DFT results

With optB88-vdW//rev-vdW-DF2, we obtain for the reaction Ir(CH2CHCH2)(CO)3* → Ir(CH2CHCH2)(CO)2* + CO* on Ir(211) precovered with 7.7 NH per nm² (1.82 nm² cell) (remark: the same calculation in rev-vdW-DF2 missed its lab check on clean surfaces' barriers; an adsorbed state may be short-lived; it may split as it lands) a reaction barrier measured from the adsorbed reactant of 0.01 eV.
Calculations on the reaction Ru(cymene)(tmm)* → Ru(CH2C(CH)CH2)(cymene)* + H* on Ru(0001) precovered with 5.0 O per nm² (1.59 nm² cell, cymene: p-cymene, tmm: trimethylenemethane) with optB88-vdW//rev-vdW-DF2 (remark: the same calculation in rev-vdW-DF2 missed its lab check on clean surfaces' barriers; the barrier may be too low, as DFT didn't follow the whole path) yield a reaction barrier measured from the adsorbed reactant of 0.66 eV.